Computed values

r2SCAN gives the Sc-Sn compound Sc2Sn3 (P-1, triclinic) a theoretical density of 6.29 g/cm3, an E_compound − E_competing phases of 78 meV/atom, a cohesive energy (E_coh) of 4.02 eV atom⁻¹ and a DOS at EF of 0.54 per eV per atom.